{"formula": "Y₅Sn₃", "sg": "P6₃/mcm", "case": "strontium substitutional on yttrium (15-fold site), substituted fraction x = 1/20", "xc": "r²SCAN", "ΔE_sub [eV]": 0.63}
{"formula": "L10 NiFe", "sg": "P4/mmm", "case": "rhenium substitutional on nickel, substituted fraction x = 1/16", "xc": "GGA-PBEsol", "remark": "doubtful", "average DOS within approximately ±0.4 eV of the Fermi level [states/eV per atom]": 0.895, "spin polarization near E_F [%]": -17.78, "net spin magnetic moment per cell [Bohr magnetons]": 47, "maximum spin magnetic moment on a single atom [Bohr magnetons]": 2.534}
{"formula": "Fe6CoPt2Ni", "sg": "P4mm", "xc": "r²SCAN", "unit cell dimension a [Å]": 2.763, "unit cell dimension c [Å]": 16.38, "D_calc [g/cm³]": 11.19, "nearest-neighbor distance averaged over all atoms [Å]": 2.525, "shortest interatomic contact [Å]": 2.439}
{"formula": "AuSnAs", "sg": "C2", "xc": "GGA-PBEsol", "remark": "without LO-TO splitting", "ω_max(Γ) [1/cm]": 235}
{"formula": "MgCu2SiS4", "sg": "Pmn21", "case": "Cr substituting for Si, 1 in 4", "xc": "GGA-PBEsol", "ΔE_sub [eV]": 1.01}
{"formula": "Cd3HgSe2S2", "sg": "Amm2", "xc": "MS2", "orientationally averaged effective hole mass (harmonic average) [m0]": 0.179, "energy relative to the composition-weighted average of Cd₃HgS₄ and Cd₃HgSe₄ in their Amm2 forms [meV/atom]": 5.252}
{"formula": "Au₄GeBi₂", "sg": "P2₁/m", "case": "neutral germanium interstitial, 28 atoms per supercell", "xc": "GGA-PBEsol", "average DOS within approximately ±0.4 eV of the Fermi level [states/eV per atom]": 0.384}
{"formula": "chalcopyrite CuGaSe₂", "case": "iron substitutional on gallium, substituted fraction x = 1/8", "xc": "HSE", "remark": "doubtful: it includes the strain energy of another functional's geometry", "ΔE_sub [eV]": 0.89}
{"formula": "MgPt₂In", "case": "(100)-oriented slab, ~8 Å slab cut parallel to {110} of the tetragonal parent structure, with Al occupying the outermost In sites", "xc": "r²SCAN", "work function Φ [eV]": 4.36}
{"formula": "PtPd3Ga4", "sg": "R3", "case": "In substituting for Pd, 1 in 12", "xc": "r²SCAN", "unit cell dimension a [Å]": 6.999, "unit cell dimension c [Å]": 8.534, "⟨d⟩ from the doped site to its 13 NNs [Å]": 2.899, "ΔV_atom/V_atom [%]": 2.163}
{"formula": "Sn₅Te₆", "sg": "C2/m", "case": "(110) surface plane, film thickness 12.4 Å", "xc": "GGA-PBEsol", "work function Φ [eV]": 4.63}
{"formula": "ZrO₂", "case": "(001)-oriented slab, thickness: approx. 8 Å", "xc": "WC", "ionization potential [eV]": 7.02}
{"formula": "Sc₃Te₂S₂", "sg": "P1̄", "case": "selenium substitutional on sulfur, substituted fraction x = 1/10", "xc": "optB88-vdW", "remark": "doubtful: it includes the strain energy of another functional's geometry", "ΔE_sub [eV]": 0.74}
{"formula": "CoAu2AgIn", "sg": "P3m1", "case": "(11-20) surface, 4.3 Å film", "xc": "HSE", "average DOS within approximately ±0.2 eV of the Fermi level [states/eV per atom]": 0.293, "spin polarization near E_F [%]": -17.33, "maximum spin magnetic moment on a single atom [Bohr magnetons]": 1.990}
{"formula": "Co8Ga", "sg": "I4/mmm", "xc": "PET-OMat-S (machine-learned potential)", "elastic constant C44 [GPa]": 120.8, "ν_VRH": 0.285, "polycrystalline longitudinal sound velocity [km s⁻¹]": 5.606, "transverse elastic wave velocity in the polycrystal [km s⁻¹]": 3.072, "Debye characteristic temperature from elastic data [K]": 456.2}
{"formula": "PbSnS2", "sg": "P-1", "case": "neutral S-on-Sn antisite, 32-atom cell", "xc": "HSE", "remark": "doubtful: the cells may differ in a second way, such as a distortion that only some of them made, so their differences needn't come from the stated change", "calculated max. energy gap near E_F [eV]": 0.536, "calculated occupied-unoccupied gap [eV]": 0.536, "experiment": "undoped PbSnS2 (Pnma): optical gap 1.05 eV"}
{"formula": "PtCoO₂ delafossite", "case": "lithium substitutional on cobalt, substituted fraction x = 1/7", "xc": "r²SCAN", "unit cell dimension a [Å]": 2.805, "unit cell dimension c [Å]": 17.85, "⟨d⟩ from the doped site to its 6 NNs [Å]": 1.947, "ΔV_atom/V_atom [%]": -0.881}
{"formula": "Co₃Pd₂", "sg": "P6₃/mmc", "xc": "PBEsol+SOC", "average DOS within approximately ±0.4 eV of the Fermi level [states/eV per atom]": 1.051, "maximum spin magnetic moment on a single atom [Bohr magnetons]": 1.901, "magnitude of the largest atomic orbital magnetic moment [Bohr magnetons]": 0.097}
{"formula": "YTaN₂", "sg": "R3̄m", "case": "sulfur substitutional on nitrogen, substituted fraction x = 1/14", "xc": "r²SCAN", "average DOS within approximately ±0.4 eV of the Fermi level [states/eV per atom]": 0.324}
{"formula": "ordered MoSe₁.₅Te₀.₅", "sg": "P1̄", "xc": "OFR2", "average DOS within approximately ±0.4 eV of the Fermi level [states/eV per atom]": 0.303}
{"formula": "In₅ScN₆", "sg": "Pmm2", "xc": "GGA-PBEsol", "remark": "doubtful: the gap is so narrow that the bands may be inverted", "orientationally averaged effective hole mass (harmonic average) [m0]": 0.160}
{"formula": "Hf₂Pt₉Sb", "sg": "P4/mmm", "case": "scandium substitutional on hafnium, substituted fraction x = 1/4", "xc": "HSE", "average DOS within approximately ±0.4 eV of the Fermi level [states/eV per atom]": 0.219}
{"formula": "Ta₅Fe", "sg": "P4/mmm", "xc": "mBEEF", "net magnetization [μ_B/atom]": 0.09}
{"formula": "Ru₄FeIr₄", "sg": "I4/mmm", "case": "(110) surface plane, film thickness 11.3 Å", "xc": "r²SCAN", "work function Φ [eV]": 5.13}
{"formula": "Y₆Rh₅Ga", "sg": "Immm", "case": "(001) surface plane, film thickness 7.2 Å", "xc": "r²SCAN", "nearest-neighbor distance averaged over all atoms [Å]": 2.887, "extent of the slab's atomic coordinates along the surface normal [Å]": 5.057, "shortest interatomic contact [Å]": 2.793}
{"formula": "AlAsSiS", "case": "isolated sheet", "xc": "GAM", "calculated max. energy gap near E_F [eV]": 2.198, "calculated occupied-unoccupied gap [eV]": 2.198}
{"formula": "Co₅Ga₄Ge", "sg": "P4/mmm", "case": "(110) surface plane, film thickness 8.0 Å", "xc": "r²SCAN", "remark": "doubtful", "work function Φ [eV]": 4.84}
{"formula": "MnBiO₄", "sg": "Cmmm", "case": "magnesium substitutional on manganese, substituted fraction x = 1/4", "xc": "OFR2", "remark": "doubtful: it includes the strain energy of another functional's geometry", "ΔE_sub [eV]": -0.85}
{"formula": "Sn₂Ge₄Te₇", "sg": "R3̄m", "case": "indium substitutional on germanium (site 2 of 2), substituted fraction x = 1/16", "xc": "r²SCAN", "average DOS within approximately ±0.4 eV of the Fermi level [states/eV per atom]": 0.396}
{"formula": "Hf2ZrTi3Sn3", "sg": "Amm2", "xc": "HSE", "remark": "doubtful: it includes the strain energy of another functional's geometry", "energy relative to the composition-weighted average of ZrTiSn and HfTiSn in their P6̄2m forms [meV/atom]": -0.093}
{"formula": "V₉W", "sg": "P2₁/m", "xc": "GGA-PBEsol", "bulk modulus B_0 [GPa]": 209}
{"formula": "Nb5Al3", "sg": "I4/mcm", "case": "(101) surface, 6.8 Å film", "xc": "vdW-DF3-opt2", "remark": "doubtful: it includes the strain energy of another functional's geometry", "surface energy [J/m^2]": 2.29}